compound & system & functional & remark & +1/-1 CTL referenced to the VBM of amorphous Si₃N₄ [eV] \\
\hline
N vacancy near the interface of SiO2 on Si3N4 (model 2) & 2.2 Å deep in the a-Si₃N₄ layer measured from interface 2, bonded to 3 Si & DFT-r2SCAN & one site in one model; the same calculation in HSE06 missed its lab check & 2.19 \\